Calculated properties

wurtzite ZnO (P63mc), Ni on Zn's site, charge +1, spin 3/2, about C3v symmetry, nucleus: Zn with 4 O at 1.96 to 2.03 Å, 3.22 Å from the atom with the most spin, mean of 3 alike
functional: DFT-HSE06
remark: the isotropic part lacks core polarization
⁶⁷Zn A-tensor principal value closest to zero: -0.45 MHz
intermediate-magnitude principal value of the ⁶⁷Zn hyperfine tensor: -0.99 MHz
zinc-67 hyperfine interaction along the principal axis of strongest coupling: -1.32 MHz

InGaZnO4 (P2/m), Ag at the Ga position (AgGa), Ga and Zn ordered in rows, charge +1, spin 1/2, about Cs symmetry, nucleus: Zn with 4 O at 1.95 to 1.99 Å, 1.99 Å from the atom with the most spin, mean of 2 alike
functional: DFT-HSE06
remark: the isotropic part lacks core polarization
⁶⁷Zn A-tensor principal value closest to zero: -9.74 MHz
intermediate-magnitude principal value of the ⁶⁷Zn hyperfine tensor: -14.9 MHz
zinc-67 hyperfine interaction along the principal axis of strongest coupling: -17.6 MHz